First-principles data

Within HSE06, tetragonal Ca4DyO5 [I4/m, no. 87] (remark: 4f moments left out) is found to have a magnetic moment of 0.00 Bohr magnetons per atom.